DFT results

- B4 La1 W1 (space group Pbam): DFT (r2SCAN) field gradient Vzz (La) -5.73 ×10²¹ V/m², field gradient's asymmetry (La) 0.54, quadrupole coupling size (La) 28.5 MHz, highest NQR line (La) 5.93 MHz, field gradient Vzz (W) -6.04 ×10²¹ V/m², field gradient's asymmetry (W) 0.56
- Ca6 Cl1 I2 N3 (space group P-3m1): DFT (r2SCAN) field gradient Vzz (I) 25.5 ×10²¹ V/m², field gradient's asymmetry (I) 0.00, quadrupole coupling size (I) 425 MHz, highest NQR line (I) 127 MHz, field gradient Vzz (Cl) 1.64 ×10²¹ V/m², field gradient's asymmetry (Cl) 0.00
- As1 Bi1 O1 Sc3 (space group P21/m): DFT (r2SCAN) field gradient Vzz (Bi) 17.3 ×10²¹ V/m², field gradient's asymmetry (Bi) 0.39, quadrupole coupling size (Bi) 177 MHz, highest NQR line (Bi) 29.1 MHz, field gradient Vzz (As) 2.17 ×10²¹ V/m², field gradient's asymmetry (As) 0.87
- AgSbSe2 (space group R-3m): DFT (r2SCAN) field gradient Vzz (Ag) 0.25 ×10²¹ V/m², field gradient's asymmetry (Ag) 0.00, field gradient Vzz (Sb) 0.37 ×10²¹ V/m², field gradient's asymmetry (Sb) 0.00, quadrupole coupling size (Sb) 4.87 MHz, highest NQR line (Sb) 1.46 MHz
- Ag1 C1 Sc2 (space group R-3m): DFT (r2SCAN) field gradient Vzz (C) 0.59 ×10²¹ V/m², field gradient's asymmetry (C) 0.00
- Ba2AuGa (space group P21/m): DFT (r2SCAN) field gradient Vzz (Ga) 2.96 ×10²¹ V/m², field gradient's asymmetry (Ga) 0.89, quadrupole coupling size (Ga) 12.2 MHz, highest NQR line (Ga) 6.89 MHz
- C3H2F3N3S (space group P21/c): r²SCAN+rVV10 field gradient Vzz (S) 16.6 ×10²¹ V/m², field gradient's asymmetry (S) 0.88, quadrupole coupling size (S) 27.9 MHz, highest NQR line (S) 15.6 MHz
- SrRh2SnSb (space group P4/nmm): DFT (r2SCAN) field gradient Vzz (Sb) -5.10 ×10²¹ V/m², field gradient's asymmetry (Sb) 0.00, quadrupole coupling size (Sb) 66.9 MHz, highest NQR line (Sb) 20.1 MHz
- Ca4 Ge1 Pd3 (space group Pmm2): DFT (r2SCAN) field gradient Vzz (Ge) 6.55 ×10²¹ V/m², field gradient's asymmetry (Ge) 0.60, quadrupole coupling size (Ge) 31.1 MHz, highest NQR line (Ge) 5.02 MHz
- Nb1 S2 (space group P-6m2): r²SCAN+rVV10 field gradient Vzz (Nb) -7.81 ×10²¹ V/m², field gradient's asymmetry (Nb) 0.10, quadrupole coupling size (Nb) 60.4 MHz, highest NQR line (Nb) 10.1 MHz, field gradient Vzz (S) -3.87 ×10²¹ V/m², field gradient's asymmetry (S) 0.01
- Ag1 Bi1 O7 P2 (space group P21/c): DFT (r2SCAN) field gradient Vzz (Ag) 7.08 ×10²¹ V/m², field gradient's asymmetry (Ag) 0.97, field gradient Vzz (Bi) -18.9 ×10²¹ V/m², field gradient's asymmetry (Bi) 0.65, quadrupole coupling size (Bi) 193 MHz, highest NQR line (Bi) 31.1 MHz
- Br7 Ga3 Th1 (space group Cm): r²SCAN+rVV10 field gradient Vzz (Th) 8.34 ×10²¹ V/m², field gradient's asymmetry (Th) 0.57, quadrupole coupling size (Th) 627 MHz, highest NQR line (Th) 178 MHz
- Ba1 Cu1 O2 (space group P63/mmc): r²SCAN+U field gradient Vzz (Ba) 13.0 ×10²¹ V/m², field gradient's asymmetry (Ba) 0.03, quadrupole coupling size (Ba) 74.1 MHz, highest NQR line (Ba) 37.1 MHz, field gradient Vzz (Cu) 19.5 ×10²¹ V/m², field gradient's asymmetry (Cu) 0.22
- PdSnSe4 (space group C2/m): r²SCAN+rVV10 field gradient Vzz (Sn) -3.11 ×10²¹ V/m², field gradient's asymmetry (Sn) 0.51
- Nd1 Rb1 S2 (space group R-3m): r²SCAN+rVV10 field gradient Vzz (Rb) -5.34 ×10²¹ V/m², field gradient's asymmetry (Rb) 0.00, quadrupole coupling size (Rb) 17.2 MHz, highest NQR line (Rb) 8.62 MHz, field gradient Vzz (S) 0.064 ×10²¹ V/m², field gradient's asymmetry (S) 0.00
- I1 In1 O6 Ra1 (space group P312): DFT (r2SCAN) field gradient Vzz (Ra) -27.6 ×10²¹ V/m², field gradient's asymmetry (Ra) 0.00, field gradient Vzz (In) 7.34 ×10²¹ V/m², field gradient's asymmetry (In) 0.00, quadrupole coupling size (In) 137 MHz, highest NQR line (In) 22.8 MHz